With DFT-r2SCAN, we obtain for a Ga atom (bonded to 4 O; 2.30 Å from the defect) at an O vacancy (charge +2; the missing O was bonded to 1 In, 1 Ga and 1 Zn; nearest metals Zn at 1.7 Å, In at 2.3 Å, Ga at 2.3 Å, Ga at 3.3 Å and Zn at 3.5 Å) in amorphous InGaZnO4 with a low mass density of 4.75 g cm⁻³ (remark: not checked against measurements; a learned potential made the glass; without the cell's charged background, about 0.2 eV higher per unit of positive charge; with the core hole its sign may differ) a Ga 1s XPS binding energy shift (initial-state approximation) referenced to the mean of all Ga sites in the defect-free film of 0.67 eV and a Ga 1s binding energy shift in the initial-state approximation, relative to the same atom without the defect of 0.41 eV.